Q: What does r2SCAN, from the optical spectrum give for Zr$_{5}$C$_{4}$Cl$_{2}$ (P$\bar{3}$m1)?
A: The intraband plasma frequency is 2.66 eV.

Q: What does r2SCAN+rVV10 give for zinc indium tin phosphide (ZnIn$_{2}$SnP$_{4}$) (I$\bar{4}$)?
A: The mean atomic volume is 23.9 Å3/atom.

Q: What does AMSET without the carriers' screening of phonons (r2SCAN's bands fitted to HSE06's, with spin-orbit coupling) give for CuPdSe$_{2}$Cl (Pnma) (temperature: 600, bands: hse06, carriers: electrons, doping: 19)?
A: The AMSET electron drift mobility at T = 600 K is 18 cm2/V·s, the electron mobility μ$_{e}$ at 600 K along the second-highest-mobility axis (AMSET) is 19 cm2/V·s, the POP share of the total electron scattering rate at 600 K (pure crystal) is 68 %, the polar optical phonon scattering rate of electrons in the pure crystal at 600 K is 65.9 per ps, the μ$_{e}$ (n = 10¹⁹ cm⁻³, 600 K, AMSET) is 14 cm2/V·s and the electrical conductivity at an electron concentration of 10¹⁹ cm⁻³ and 600 K (AMSET) is 23 S/cm.

Task: estimate the r2SCAN result for AgBiP$_{2}$Se$_{6}$ (P312).
Answer: volumetric mass density 5.03 g/cm3, formation energy ΔE$_{cp}$ relative to the most competing phases -16 meV per atom and E$_{coh}$ per atom 2.95 eV per atom

Q: What does r2SCAN give for BiSn$_{4}$PTe$_{4}$ (I4/m)?
A: The volumetric mass density is 6.64 g/cm3, the formation energy ΔE$_{cp}$ relative to the most competing phases is 55 meV per atom, the E$_{coh}$ per atom is 2.94 eV per atom and the N(E$_{F}$) is 0.07 per eV per atom.

Task: estimate the phonons alone in r2SCAN, at 300 K result for Y$_{3}$Cu$_{2}$Al$_{7}$ intermetallic (R$\bar{3}$m).
Answer: r2SCAN electron mean free path at 300 K, including any spin-orbit correction 9.3 nm and intrinsic (phonon-limited) resistivity ρ at 300 K 21.82 μΩ·cm

Q: What does r2SCAN give for Cs$_{3}$SrBiZrTe$_{3}$ (P$\bar{1}$)?
A: The compression modulus is 16 GPa.

Task: estimate the AMSET without the carriers' screening of phonons (r2SCAN's bands fitted to HSE06's, with spin-orbit coupling) result for ruthenium phosphide (RuP$_{4}$) (C2/c) (temperature: 600, bands: hse06, carriers: holes, doping: 19).
Answer: AMSET-calculated hole mobility μ$_{h}$ at 600 K 50 cm2/V·s, second-best-axis μ$_{p}$ at 600 K computed with AMSET 47 cm2/V·s, Fröhlich scattering fraction for holes in the impurity-free crystal at 600 K 94 %, 1/τ$_{POP}$ (holes, pure crystal, 600 K) 35.5 per ps, hole mobility at p = 10¹⁹ cm⁻³ and 600 K (AMSET) 35 cm2/V·s and AMSET electrical conductivity at 600 K for a hole concentration of 10¹⁹ cm⁻³ 56 S/cm

Q: What does r2SCAN+rVV10 give for Tb$_{2}$OBr$_{3}$ (C2/m)?
A: The volumetric mass density is 6.30 g/cm3 and the formation energy ΔE$_{cp}$ relative to the most competing phases is 10 meV per atom.

Task: estimate the PBEsol, from the optical spectrum result for Sc8N7 (Fm-3m) (wavelength: 555, thickness: 200).
Answer: intraband plasma frequency 2.92 eV

Q: What does r2SCAN+rVV10 give for the (141) surface of (NO)F·4HF (Cc)?
A: The surface energy γ is 0.20 J m⁻².

Task: estimate the r2SCAN result for the (112) surface of Ag3VO4 (I-42m).
Answer: surface energy γ 0.41 J m⁻²

Task: estimate the r2SCAN+rVV10 result for the (321) surface of Ba2AgP (Fm-3m).
Answer: surface energy γ 0.61 J m⁻²

Task: estimate the r2SCAN+rVV10 result for thallium lead fluoride (TlPbF$_{3}$) (Pm$\bar{3}$m).
Answer: mean atomic volume 21.4 Å3/atom

Q: What does r2SCAN give for the Ag$_{2}$InGaTe$_{2}$Se$_{2}$(0 1 0) surface (Pc)?
A: The valence band maximum below the vacuum level is 5.60 eV.

Q: What does HSE06+D3 give for SrIn$_{2}$SbAs (P$\bar{3}$m1)?
A: The calculated energy gap is 0.14 eV.

Task: estimate the r2SCAN+U, Reuss's bound at 300 K result for magnesium rhodium titanium oxide (MgRh$_{2}$TiO$_{6}$) (R3).
Answer: r2SCAN+U Reuss bulk modulus B$_{R}$ at 300 K 210.4 GPa

Q: What does vdW-DF3-opt2 give for Li$_{4}$Bi$_{3}$ intermetallic (Immm)?
A: The calculated energy gap is 0.00 eV.

Task: estimate the r2SCAN+rVV10 result for the PtSiS$_{3}$(1 0 $\bar{1}$) surface (C2/m).
Answer: surface energy γ 0.19 J m⁻²

Task: estimate the r2SCAN result for Zr8N7 (Fm-3m).
Answer: modulus of rigidity 124 GPa and elastic modulus (E) 318 GPa

Task: estimate the HSE06 result for KCN$_{3}$ (P1) (remark: without LO-TO splitting).
Answer: highest-frequency Γ mode without LO–TO splitting 2224 cm^-1

Task: estimate the r2SCANh result for KBiNb$_{4}$O$_{4}$F$_{16}$ (Pnn2).
Answer: magnetic moment per atom 0.00 Bohr magnetons per atom

Task: estimate the r2SCAN+rVV10 result for tin oxide (Sn$_{3}$O$_{4}$) (P2$_{1}$/c).
Answer: mean atomic volume 16.1 Å3/atom

Task: estimate the PBEsol result for Zr2B2C (R-3m).
Answer: modulus of rigidity 209 GPa and elastic modulus (E) 486 GPa